Simulation summary

| Formula | Space group | Method | Remark | K/G | Compressional wave velocity [km s⁻¹] | Sound velocity v_T (shear mode) [km s⁻¹] | Mean acoustic wave velocity [km s⁻¹] | Debye temperature (Θ_D) [K] | Theoretical minimum κ_L [W/mK] |
|---|---|---|---|---|---|---|---|---|---|
| Fe3Rh2Pd3 | No. 47 | r²SCAN | metallic, and in good metals electrons carry most of the heat | 2.90 | 5.20 | 2.53 | 2.84 | 351 | 0.98 |
| LaIrO3 | No. 62 | r²SCAN | - | 3.69 | 5.27 | 2.35 | 2.65 | 338 | 1.0 |
| CaCu3Co4O12 | No. 204 | r²SCAN+U | metallic, and in good metals electrons carry most of the heat | 1.80 | 7.79 | 4.40 | 4.90 | 703 | 2.1 |
| Hf3NiPd2GaAl2 | Amm2 | r²SCAN | metallic, and in good metals electrons carry most of the heat | 2.05 | 5.01 | 2.72 | 3.04 | 355 | 0.89 |